Compound & Space group & Case & measured & Functional & Result \\
\hline
ordered Cd0.5Zn0.5SiSb0.5P1.5 & P1, no. 1 & at 6 GPa & - & PBEsol & softest optical mode frequency at q = 0 (negative if unstable) 51.91 1/cm \\
PdNiIn & P4/nmm & - & - & PBEsol & softest optical mode frequency at q = 0 (negative if unstable) 68.58 1/cm \\
CdCl6KSb & P312, no. 149 & -3% biaxial strain in the (0001) plane & - & r²SCAN & softest optical mode frequency at q = 0 (negative if unstable) 37.87 1/cm; mean clamped-ion dielectric constant 3.073; direction-averaged n(0) 1.753; birefringence (n_e − n_o) -0.166 \\
CaPb4Te5 & I4/mmm, no. 139 & - & - & HSE06 & calculated band gap E_g 1.44 eV \\
BaSi2 & P6/mmm, no. 191 & -1% biaxial strain in the (11-20) plane & unstrained BaSi2 (orthorhombic, BaSi2 type, Pnma): band gap = 1.3 eV (300 K, indirect; one of two listed values) & HSE06 & calculated band gap E_g 0.00 eV \\
Mo3Nb5 & P4/mmm, no. 123 & +2% biaxial strain in the (100) plane, other dimensions held & - & HISS & calculated band gap E_g 0.00 eV \\
Pd2SrZr & P4/mmm, no. 123 & -0.5% biaxial strain in the (001) plane & - & r²SCAN & density of electronic states g(E) within roughly 0.2 eV on either side of the Fermi level 0.628 states/eV per atom; avg. Fermi velocity v_F 4.254 10⁵ m/s; strain energy 0.575 meV atom⁻¹; average in-plane stress (tensile positive) -0.725 GPa \\
CrF6Ge & R-3, no. 148 & - & - & r²SCAN & cell volume per atom 12.6 A^3/atom \\
NV2Zr & P4/nmm, no. 129 & - & - & SevenNet-l3i5 (machine-learned potential) & bulk modulus 179 GPa \\
Cl4SSc4Se3 & Fmm2, no. 42 & -1% biaxial strain in the (001) plane & - & r2SCAN+D3(BJ) & strain energy 2.061 meV atom⁻¹; average in-plane stress (tensile positive) -1.395 GPa \\
CSi9 & R3m, no. 160 & - & - & r²SCAN & calculated band gap E_g 0.00 eV \\
ZrPtSn & F-43m & - & - & r²SCAN & cell volume per atom 21.6 A^3/atom \\